| formula | symmetry | method | magnetic moment [μB per atom] |
|---|---|---|---|
| CuSi2N3 | #36 | r²SCANh | 0.0 |